Computed values

Calculations on the (010) ordered Rb₀.₅K₀.₅N₂ surface (C2/m, #12) (8.9 Å film) with PBEsol yield a surface energy of 0.26 J/m².
With PET-MAD-S 1.6 (machine-learned potential), we obtain for the (110) surface of zinc-blende BePo (F-43m) (8.2 Å film) a surface energy of 0.41 J/m².
Calculations on the (112̄0) CoPt₂Ni₄ surface (R3m, #160) (5.2 Å film) with r2SCAN+rVV10 (remark: doubtful: it includes the strain energy of another functional's geometry) yield a surface energy of 2.44 J/m².
Calculations on the (112̄0) Hf₂ZrC₂N surface (P3̄m1, #164) (8.1 Å film) with PET-MAD-S 1.6 (machine-learned potential) yield a surface energy of 3.53 J/m².
With r2SCAN+rVV10, we obtain for the (001) NbRhNi₂ surface (Pmmn, #59) (4.6 Å film) a surface energy of 3.00 J/m².
With HSE06, we obtain for the (111) PdIn₂ surface (Fm3̄m, #225) (7.3 Å film) (remark: doubtful: it includes the strain energy of another functional's geometry) a surface energy of 0.79 J/m².
Calculations on the (101̄0) La₃RhAg₂In₃ surface (P6̄2m, #189) (6.5 Å film) with PET-OMAD-S (machine-learned potential) yield a surface energy of 0.83 J/m².
Calculations on the (110) surface of Ti2MoCu (P4/mmm) (8.9 Å film) with EAM (force field) yield a surface energy of 1.66 J/m².
With TM, we obtain for the (100) surface of Hg5S3Se2 (C2) (18.9 Å film) (remark: doubtful: it includes the strain energy of another functional's geometry) a surface energy of 0.25 J/m².
With HSE06, we obtain for the (100) CaRuCoAs₂ surface (I4̄m2, #119) (4.0 Å film) (remark: doubtful: it includes the strain energy of another functional's geometry) a surface energy of 1.05 J/m².
With MACE-MPA-0 (machine-learned potential), we obtain for the (100) Ta₅Ru surface (C2/m, #12) (19.4 Å film) a surface energy of 2.90 J/m².
With AM05, we obtain for the (11-20) surface of HfZr3Sb2P2 (P3m1) (5.7 Å film) (remark: doubtful: it includes the strain energy of another functional's geometry) a surface energy of 1.71 J/m².
With PET-OMAD-S (machine-learned potential), we obtain for the (11-20) surface of Pd2AuTe6 (P-31m) (14.2 Å film) a surface energy of 0.44 J/m².
With r2SCAN, we obtain for the (010) YO₂ surface (C2/m, #12) (9.3 Å film) a surface energy of 1.49 J/m².
With PBEsol, we obtain for the (001) surface of BiGaO3 (P21/c) (15.1 Å film) a surface energy of 0.46 J/m².
Calculations on the (101) ordered Hf₀.₈Zr₀.₂Co surface (P4/mmm, #123) (9.2 Å film) with r2SCAN+rVV10 (remark: doubtful: it includes the strain energy of another functional's geometry) yield a surface energy of 2.84 J/m².
With MACE-MPA-0 (machine-learned potential), we obtain for the (100) V₂Ni₃ surface (Cmcm, #63) (6.3 Å film) a surface energy of 2.34 J/m².
With r2SCAN+SOC, we obtain for the (101̄0) HfPo surface (P6₃/mmc, #194) (6.4 Å film) (remark: doubtful: it includes the strain energy of another functional's geometry) a surface energy of -0.03 J/m².
Calculations on the (001) Sc₄FeTe surface (C2/c, #15) (10.1 Å film) with LDA (remark: doubtful: it includes the strain energy of another functional's geometry) yield a surface energy of 1.45 J/m².
With r2SCAN, we obtain for the (101) Zr₄CoPd surface (P4/mcc, #124) (8.3 Å film) a surface energy of 1.82 J/m².
With HISS, we obtain for the (100) surface of BeHg2Te3 (Cmc21) (6.5 Å film) (remark: doubtful: it includes the strain energy of another functional's geometry) a surface energy of 0.18 J/m².
With optB88-vdW, we obtain for the (001) VW₂Si₆ surface (C222, #21) (19.3 Å film) (remark: doubtful: it includes the strain energy of another functional's geometry) a surface energy of 2.16 J/m².
Calculations on the (001) SrSnF₆ surface (Fm3̄m, #225) (4.4 Å film) with SevenNet-l3i5 (machine-learned potential) yield a surface energy of 0.37 J/m².
Calculations on the (010) MgZn₂O₃ surface (Cc, #9) (14.5 Å film) with r2SCAN yield a surface energy of 1.33 J/m².